Within r2SCAN+rVV10 + harmonic transition-state theory on rescaled r2SCAN geometries and vibrations, interstitial H diffusion in molybdenum mononitride in Pnma, No. 62 (along [100], the slowest diffusion direction, tunneling neglected) (remark: not checked against measurements; most of the impurity would be trapped at vacancies, so a measured diffusivity would be lower) is found to have a common logarithm of the diffusion constant in m² s⁻¹ at 100 °C of -15.1, a common logarithm of the diffusion constant in m² s⁻¹ at 400 °C of -11.0, a common logarithm of the diffusion constant in m² s⁻¹ at 800 °C of -9.3, a diffusion activation energy Q (from the slope of the Arrhenius plot at 400 °C) of 0.65 eV and a log₁₀ of the diffusivity prefactor in m²/s at 400 °C of -6.2.